DFT results

Fe3Ge in I4/mmm by DFT-r2SCAN -> self-consistent r2SCAN anisotropy field 1.7 T, κ (magnetic hardness, r2SCAN, self-consistent) 0.69, self-consistent r2SCAN energy-product limit 670 kJ/m³, magnetisation μ_0M computed with the r²SCAN functional 1.84 T
orthorhombic Gd₂RuO₅ in No. 62 by DFT-r2SCAN (remark: the magnetic order is undecided) -> maximum local magnetic moment 6.87 μB, μ0M 0.00 T, energy of the lowest non-ferromagnetic order relative to the ferromagnetic state -7 meV per magnetic atom
trigonal Ge₃N₄ (germanium nitride) in No. 159 by DFT-HSE06 -> calculated Eg 3.80 eV
TiAg5Hg in P4mm by DFT-r2SCAN (remark: the magnetic order is undecided) -> magnetic moment 0.14 μ_B/atom
orthorhombic BaFeSn in No. 63 by DFT-r2SCAN -> formation enthalpy -0.47 eV per atom
InZr3N5 in P-1 by DFT-r2SCAN -> magnetic moment 0.00 μ_B/atom
monoclinic AgNOF₄ in No. 14, compare: mixture by RPBE against the same mixture relaxed again -> RPBE energy relative to the mixture of competing phases -40 meV per atom
Fe3N2S in Cc by DFT-r2SCAN -> formation enthalpy -0.24 eV per atom
tetragonal W₃MnSi₈(111) surface in No. 123 by DFT-r2SCAN -> surface energy σ 2.01 J/m2
monoclinic La₆O₈(O₂) in No. 12 by DFT-r2SCAN -> volume 16.4 Å³/atom
triclinic Y₂BiNiO₆ in No. 2 by r2SCAN+U+rVV10 -> formation enthalpy -2.49 eV per atom
orthorhombic Zr₂NiN in No. 63 by DFT-r2SCAN -> calculated density 7.32 g/cc, cohesive energy 6.32 eV per atom, DOS at the Fermi level 0.678 per eV per atom
NiF2 in Pbcn by r2SCAN+U -> calculated density 4.89 g/cc [lab value: NiF2 (P42/mnm): density = 4.7 g/cm³ (298 K)]
triclinic AlHf₂O₃ in No. 1 by DFT-r2SCAN -> formation enthalpy -2.87 eV per atom
NaMgScTe3 in R3m by DFT-r2SCAN -> shear modulus G 17 GPa, Young's modulus (Y) 44 GPa
orthorhombic Ti₈OsCu₂Te in No. 63 by HSE06+D3 -> calculated density 7.61 g/cc, energy above the convex hull of competing phases 38 meV per atom
monoclinic AlTaWO₇ in No. 4 by r2SCAN+rVV10 -> calculated density 7.70 g/cc, energy above the convex hull of competing phases 58 meV per atom, cohesive energy 6.88 eV per atom
monoclinic ScSb₃Te₆ in No. 12 by r2SCAN+rVV10 -> volume 32.4 Å³/atom
cubic Co₃Ge in No. 225 by DFT-r2SCAN -> volume 11.3 Å³/atom
monoclinic NaCa₂YFe₂Nb₂O₁₂(001) surface in No. 9 by DFT-r2SCAN (remark: may be polar) -> surface energy σ 1.20 J/m2
tetragonal AgCu₂AsS₄(100) surface in No. 82 by DFT-r2SCAN -> IP 5.21 eV
W4Si in I4/m, (310) surface by DFT-r2SCAN -> surface energy σ 3.00 J/m2
monoclinic Sn₂VO₃(BO₃) in No. 14 by r2SCAN+rVV10 -> calculated smallest direct band-gap energy Eg,dir 1.16 eV
Ca2FeSbO6 in P21/c by r2SCAN+U -> K0 170 GPa
orthorhombic ordered Cu₂Te₀.₅Se₂.₅ in No. 59 by DFT-r2SCAN -> formation enthalpy -0.07 eV per atom
BaGa5Si3 in Pmm2 by DFT-r2SCAN -> magnetic moment 0.00 μ_B/atom
monoclinic Ba₂Zr₃S₈ in No. 12 by r2SCAN+rVV10 -> K0 53 GPa
NbFe2Au7 in P4/mmm by DFT-r2SCAN -> formation enthalpy -0.01 eV per atom
orthorhombic CdSiN₂ in No. 33 by DFT-HSE06 -> calculated smallest direct band-gap energy Eg,dir 3.38 eV, calculated density 5.93 g/cc, energy above the convex hull of competing phases 82 meV per atom
monoclinic Fe(SCN)₂ (iron(II) thiocyanate) in No. 12 by r2SCAN+rVV10 -> magnetic moment 0.00 μ_B/atom
Sc3BSe6 in P31m by r2SCAN+rVV10 -> magnetic moment 0.00 μ_B/atom
triclinic ZnV₇O₁₂ in No. 1 by r2SCAN+U -> K0 207 GPa